| formula | symmetry | case | theory | remark | binding energy E_b (positive values indicate an attractive interaction) [eV] |
|---|---|---|---|---|---|
| ruthenium | P6_3/mmc, #194 | substitutional-interstitial W-H pair (W on the Ru site), separated by 3.32 Å, 3 host atoms adjacent to both, 6 Ru around H, 96-site supercell | PBEsol on rescaled r²SCAN geometries | not checked against measurements | 0.022 |